Calculated properties

Crystal  Space group  Method  ΔH$_f$ [eV per atom]
GeSi2C2Sn  I-4m2  HSE06  0.5
Cu2 Ga1 In1 Se2 Te2  Fmm2, no. 42  HSE06  -0.5
Ge3 Pb1 Si1  Imm2, no. 44  r²SCAN+rVV10  0.2
BaCaAgBi  F-43m  TM  -0.6